{"formula": "AgMgPd2", "sg": "P4/mmm, #123", "xc": "r²SCAN", "imaginary part of the interband dielectric function at 0.5 eV": 21, "imaginary part of the interband dielectric function at 0.75 eV": 11, "imaginary part of the interband dielectric function at 1 eV": 10, "imaginary part of the interband dielectric function at 1.25 eV": 10, "imaginary part of the interband dielectric function at 1.5 eV": 15, "imaginary part of the interband dielectric function at 2 eV": 18}
{"formula": "MoPd4V", "sg": "Pmmm, #47", "xc": "r²SCAN", "bare plasma frequency ω_pl [eV]": 3.57, "rms Fermi velocity ⟨v_F²⟩^(1/2) [×10⁵ m/s]": 3.34, "resistivity–mean free path product (ρλ) [×10⁻¹⁶ Ω m²]": 14.1, "lowest Drude plasma frequency [eV]": 2.56, "largest principal plasma frequency [eV]": 4.33, "electrical resistivity times electron mean free path (ρ·λ) for transport along the best axis [×10⁻¹⁶ Ω m²]": 10.1}
{"formula": "Gd4S4Se3", "sg": "C2/m, #12", "xc": "r2SCAN+rVV10", "⟨μ_spin(Gd)⟩ including induced moments [Bohr magnetons]": 7}
{"formula": "B2Nb2Ru", "sg": "P4/mbm, #127", "xc": "r²SCAN", "absorption cross section per particle volume (C_abs/V) for a small sphere immersed in water, 400 to 700 nm [μm²/μm³]": 11, "absorption cross section per particle volume (C_abs/V) for a small sphere immersed in water, 700 to 1350 nm [μm²/μm³]": 4.3}
{"formula": "C4HCl2NO2", "sg": "P21/c, #14", "xc": "r2SCAN+rVV10", "shortest H–N bond length [Å]": 1.03, "shortest C–O bond length [Å]": 1.21, "smallest carbon–carbon separation d_min [Å]": 1.34, "shortest C–Cl bond length [Å]": 1.68}
{"formula": "C6H10BaNiO11", "sg": "Cc", "xc": "r2SCAN+U+rVV10", "E_f [eV atom⁻¹]": -1.19}
{"formula": "TlBaTaSe4", "sg": "P21/m", "xc": "r2SCAN+rVV10", "EFG V_zz (Ta) [×10²¹ V/m²]": -7.92, "(V_xx − V_yy)/V_zz at the Ta site": 0.65, "Ta quadrupolar coupling magnitude [MHz]": 607, "highest pure quadrupole resonance frequency of tantalum [MHz]": 124}
{"formula": "ordered BeBr0.5Cl1.5", "sg": "Cm, #8", "xc": "r2SCAN+rVV10", "shortest Be–Cl bond length [Å]": 2.03, "shortest Be–Br bond length [Å]": 2.19}
{"formula": "Ca2PdSi3Zn4", "sg": "P-4m2, #115", "xc": "r²SCAN", "unscreened free-electron (Drude) plasma energy [eV]": 4.30, "smallest principal value of unscreened ħω_p [eV]": 2.92, "lowest plasmon excitation energy [eV]": 13.87, "solar absorptance α_s (opaque) [%]": 47, "visible light transmittance of a 10 nm film [%]": 26, "hyperbolic bandwidth [eV]": 0.00}
{"formula": "ZnNi2O4", "sg": "P1", "xc": "HSE06", "largest sphere-integrated Ni moment magnitude [Bohr magnetons]": 1.69, "largest sphere-integrated O moment magnitude [Bohr magnetons]": 0.16}
{"formula": "Na2O9Te4", "sg": "P-1, #2", "xc": "r²SCAN", "B/G ratio": 1.75, "speed of longitudinal sound waves [km/s]": 3.31, "v_t [km/s]": 1.88, "v_m [km/s]": 2.09, "Debye characteristic temperature [K]": 249, "κ_L,min [W/m-K]": 0.63}
{"formula": "Zr5TaC6", "sg": "C2/m", "xc": "r²SCAN", "shear modulus [GPa]": 190, "Young's modulus [GPa]": 454, "Poisson ratio": 0.20, "volumetric mass density [g cm⁻³]": 7.74, "bulk modulus [GPa]": 248, "A^U": 0.01}
{"formula": "Tl3Ca2UTe6", "sg": "C2/m", "xc": "r2SCAN+rVV10", "modulus of the U atomic spin moment with SO coupling [Bohr magnetons]": 1.58}
{"formula": "Ga4Rh2Sc3", "sg": "C2/m, #12", "xc": "r²SCAN", "3d orbital population per Sc atom (occupied states)": 1.8, "centre of gravity of the occupied Sc 3d states with respect to the Fermi energy [eV]": -2.11, "4d orbital population per Rh atom (occupied states)": 8.3, "centre of gravity of the occupied Rh 4d states with respect to the Fermi energy [eV]": -2.59, "4s orbital population per Ga atom (occupied states)": 1.1, "centre of gravity of the occupied Ga 4s states with respect to the Fermi energy [eV]": -6.74}
{"formula": "AlCa2Ga3Zn4", "sg": "P-4m2, #115", "xc": "r²SCAN", "unscreened free-electron (Drude) plasma energy [eV]": 6.02, "smallest principal value of unscreened ħω_p [eV]": 5.62, "lowest plasmon excitation energy [eV]": 13.13, "solar absorptance α_s (opaque) [%]": 38, "visible light transmittance of a 10 nm film [%]": 21, "hyperbolic bandwidth [eV]": 0.00}
{"formula": "Li2Na2NpO4", "sg": "C2/m, #12", "xc": "r²SCAN", "volume [Å^3/atom]": 13.3}
{"formula": "Br6CeSn", "sg": "C2/m, #12", "xc": "r²SCAN", "r2SCAN band gap without spin-orbit coupling [eV]": 0.57}
{"formula": "Ti3Co2Rh", "sg": "P4/mmm", "xc": "r²SCAN", "EFG V_zz (Co) [×10²¹ V/m²]": 0.93, "(V_xx − V_yy)/V_zz at the Co site": 0.00, "Co quadrupolar coupling magnitude [MHz]": 9.44, "highest pure quadrupole resonance frequency of cobalt [MHz]": 2.02, "EFG V_zz (Rh) [×10²¹ V/m²]": -2.92, "(V_xx − V_yy)/V_zz at the Rh site": 0.00}
{"formula": "FeMn2O6Sn", "sg": "P1, #1", "xc": "HSE06", "computed bandgap [eV]": 1.73}
{"formula": "Cl6PbRbTi", "sg": "P1, #1", "xc": "r2SCAN+U+rVV10", "effective valence band density of states (300 K) [cm^-3]": 4.8e+20, "separation of the two highest valence bands in the VBM spin channel [eV]": 1.47, "splitting between the highest spin-up and highest spin-down valence states [eV]": 1.52}
{"formula": "CS2Sc6", "sg": "P21/c, #14", "xc": "r²SCAN", "magnetisation μ_0M [T]": 0.047, "Fermi-level spin polarization [%]": 0.0}
{"formula": "Cu4Hf3Sn2", "sg": "P-62m, #189", "xc": "r²SCAN", "single-crystal elastic constant C11 [GPa]": 203, "single-crystal elastic constant C12 [GPa]": 95.7, "single-crystal elastic constant C13 [GPa]": 99.2, "single-crystal elastic constant C33 [GPa]": 209, "single-crystal elastic constant C44 [GPa]": 85.4}
{"formula": "CrNb2Te4", "sg": "C2/m, #12", "xc": "r²SCAN", "shear modulus [GPa]": 35.3, "Young's modulus [GPa]": 89.3, "Poisson ratio": 0.27, "volumetric mass density [g cm⁻³]": 7.26, "bulk modulus [GPa]": 63.2, "A^U": 0.65}
{"formula": "Bi2Te3", "sg": "Fmm2, #42", "xc": "r2SCAN+rVV10", "⟨q_Bader⟩(Bi) [e]": 0.78, "⟨q_Bader⟩(Te) [e]": -0.52}